Computed values

At the r²SCAN level, Al2 Co1 Rh1 (space group P4/mmm, #123) (P4/mmm-ordered, unlike-pair fraction 33%) shows a net magnetic moment μ of 0.1 μB per atom.
According to PBEsol+DMFT, MnCo2Ir2ZnGa2 (space group P4mm) has a maximum dynamically screened moment of a d shell in the paramagnetic state of 3.455 μ_B and a highest instantaneous on-site magnetic moment of the d electrons of 3.641 μ_B.
According to SevenNet-0 (machine-learned potential), Pt2Cu3Au3 (space group Pm) (Pm order with 43% unlike pairs) has a Voigt–Reuss–Hill shear modulus of 25.69 GPa, an aggregate Young's modulus Y (VRH) of 72.88 GPa, an energy per atom referenced to the P2/m-ordered phase with 67% unlike pairs of 78.65 meV atom⁻¹, a Poisson's ratio from the Hill-averaged bulk and shear moduli of 0.419, a speed of sound (longitudinal, polycrystalline) of 3.417 km s⁻¹ and a v_t (polycrystal) of 1.279 km s⁻¹.
When In (phase not stated) is measured, the band gap is 0 eV (a metal, no gap). At the HISS+SOC level, In (space group R-3m) shows a computed energy gap of 0.0 eV.
According to r²SCAN, In3 Ru7 (space group C2/m, #12) has a volume of 15 Å^3/atom.
At the MS-B86bl level, C6H4BClF3PO2 (space group C2/c, #15) (remark: doubtful: it includes the strain energy of another functional's geometry) shows a formation energy of -0.6 eV atom⁻¹.
At the LDA level, Cu1 F4 Ge1 (space group C2/c, #15) (pressure: 3 GPa) shows a net magnetic moment μ of 0.2 μB per atom.
At the GW (G₀W₀@PBEsol) level, PbSrTi2O6 (space group I-42m) (at 4 GPa) shows a computed minimum direct band gap of 3.589 eV.
According to OFR2, Y4IrTe3 (space group Cmmm) (P2/m order) has a computed energy gap of 0.0 eV.
According to r²SCAN, Pt5Al7 (space group Amm2) (on the lattice of Ag5Al7) has a computed energy gap of 0.0 eV.
According to r²SCAN, Al5N3PAs (space group Imm2) (+0.5% biaxial strain in the (010) plane) (remark: doubtful: the gap is so narrow that the bands may be crossed or inverted) has a computed energy gap of 0.1 eV.
At the LDA level, Ti4CrMoPt2 (space group P4/mmm) shows a D(E) averaged from about 0.2 eV below to about 0.2 eV above E_F of 0.719 states/eV per atom.
At the r²SCAN level, an isolated sheet of zirconium(IV) telluride shows a WF of 4.9 eV.
At the revTPSS level, Nb2Co3Al3 (space group P4mm) (+2.25% uniaxial strain along [110]) shows a D(E) averaged from about 0.2 eV below to about 0.2 eV above E_F of 0.709 states/eV per atom.
According to vdW-DF-C09, Ge4SF6 (space group R3) has a m_e* of 0.84 m₀.
According to RS-DDH, Ca1 Cl4 Sn1 (space group C2/m, #12) ((100)-plane biaxial strain: +1.2%) has a computed minimum direct band gap of 4.791 eV.
At the PBEsol level, Al1 Cr2 O6 Sc1 (space group R3, #146) shows a formation energy of -2.7 eV atom⁻¹.
At the PBEsol level, Na2BePbP2 (space group P3m1) (-2% biaxial strain in the (0001) plane) shows a total energy per atom referenced to zero strain of 7.769 meV atom⁻¹ and an average in-plane normal stress (+ tensile, − compressive) of -2.873 GPa.
At the r²SCAN+rVV10 level, SnAs4Se7 (space group P-3m1) (-1.2% uniaxial strain along [11-20]) shows a volume of 23 Å^3/atom.
According to HSEsol, VRh (space group Pmma) has a D(E) averaged from about 0.4 eV below to about 0.4 eV above E_F of 0.702 states/eV per atom.
At the r²SCAN+D4 level, C5H12N2S (space group P2_1/c, #14) (pressure: 0.5 GPa) shows a directionally averaged hole effective mass (harmonic mean) of 3.178 m₀.
At the HSEsol level, In2 Pu1 (space group Cmmm, #65) ((100)-plane biaxial strain: +1.5%) (remark: not the ground state) shows a computed energy gap of 0.0 eV.
At the r²SCAN+rVV10 level, Au1 Ni1 Pd4 Sn4 (space group Pm, #6) (remark: doubtful) shows a D(E) averaged from about 0.2 eV below to about 0.2 eV above E_F of 0.411 states/eV per atom.
At the PET-OMAD-S (machine-learned potential) level, C1 Zn4 (space group Pm-3m, #221) shows a formation energy of 0.6 eV atom⁻¹.